| crystal | space group | method | permittivity at 633 nm (ε1) | permittivity at 633 nm (ε2) |
|---|---|---|---|---|
| Pd5 Sn1 Y6 | Cmmm, No. 65 | r²SCAN | -2.3 | 8.9 |